Computed values

formula	symmetry	case	functional	remark	result
Ti3Ru	No. 123	-	PBEsol	-	formation energy -0.4 eV/atom
TeSe2O6	No. 14	-	r2SCAN	-	volume 16 Å³/atom
Li2TeI6	No. 148	two-dimensional (2D) nanosheet, 2 monolayers	MGGAC	-	ionization potential 6.9 eV
Fe2Pt5Ni3	P4/mmm	Ir substituting for Pt (site 2 of 3), 20% Ir	r2SCAN	-	lattice constant a 2.705 Å; lattice constant c 18.24 Å; mean distance from the doped site to its 12 nearest neighbours 2.624 Å; change in volume per atom -0.701 %
YRhAl5	No. 123	neutral V_Al (12-fold site), supercell size: 56 atoms, reference: pure elements	HSE06	doubtful: it includes the strain energy of another functional's geometry	formation energy 2.3 eV
ordered CuIn0.5Ga0.5Te2	No. 121	Cd_In, site fraction 1/4	PET-OMAD-S+D3(BJ) (machine-learned potential)	-	substitution energy 0.0 eV
Cd7Se6Te	I-4m2	P substituting for Se (site 2 of 3), 1 in 12	r²SCAN+D3(BJ)	doubtful	net spin moment of the cell 0.408 μB; largest spin moment on one atom 0.162 μB
BeCd3S4	No. 215	Bi_S, site fraction 1/16	r²SCAN+D3(BJ)-ATM	doubtful: it includes the strain energy of another functional's geometry	substitution energy 3.7 eV
Cs2NiBr5	No. 107	(100) facet, film thickness 11.3 Å	PET-OMat-S (machine-learned potential)	-	surface energy 0.1 J/m2
Mg3NiIn3Ge2	No. 189	(10-10) facet, film thickness 18.8 Å	HSE06	-	computed band gap 0.0 eV
TiSn2PtSe8	P2/m	-	SOGGA11	-	density of states within about 0.4 eV of the Fermi level 0.275 states/eV per atom
LiF2H	No. 166	(10-10) facet, film thickness 5.2 Å	HSE06	-	computed band gap 8.3 eV
ZrAu2	-	slab cut parallel to the (100) plane, around 7 angstroms thick, outermost gold swapped out for copper	BLYP	doubtful	work function 3.0 eV
Li4CuNCl2	Immm	(100) surface, 9.0 Å film	r²SCAN+D3(BJ)	-	work function 3.1 eV
Ti3Nb3C2As2	No. 8	-	r2SCAN	-	formation energy -0.9 eV/atom
SC16 gallium monoarsenide	-	Pt_Ga, site fraction 1/32	r2SCAN	-	substitution energy 1.1 eV